First-principles data

LaCdSb2 [P4/nmm], (110) surface by r2SCAN+rVV10 -> work function 3.61 eV
(210) PdPbSn surface [Cmce] by DFT (r2SCAN) -> work function 4.20 eV
(100) TiVC2 surface [I4_1/amd] by DFT (r2SCAN) -> work function 4.00 eV
(112) ZrGeSi surface [I4_1/amd] by DFT (r2SCAN) -> work function 3.99 eV
(201) BaPtGe surface [P2_13] by DFT (r2SCAN) -> work function 3.16 eV
(010) KNb2O4 surface [Pmmn] by DFT (PBEsol) -> work function 0.72 eV
(0001) HfTi2C2Bi surface [P6_3/mmc] by DFT (r2SCAN) -> work function 4.84 eV
(001) Zr3Ni surface [Cmcm], spin-restricted by DFT (r2SCAN) -> work function 3.78 eV
(01-12) Na6BiS2 surface [P-3m1] by r2SCAN+rVV10 -> work function 2.54 eV
(10-13) Zr2CdO surface [P6_3/mmc] by DFT (r2SCAN) -> work function 3.59 eV
(201) Fe3NiAl4 surface [P4/mmm] by DFT (r2SCAN) -> work function 4.63 eV
(01-18) Zr9C6As4 surface [R-3m] by DFT (r2SCAN) -> work function 3.71 eV
(110) Ba2ZrTaO6 surface [Fm-3m] by DFT (r2SCAN) -> work function 3.56 eV
KCo2Al9 [P6/mmm], (20-21) surface, no spin by DFT (r2SCAN) -> work function 3.99 eV
(211) B2 YPd surface by DFT (r2SCAN) -> work function 3.07 eV
(101) Ti2RuBe surface [P4/mmm] by DFT (r2SCAN) -> work function 3.95 eV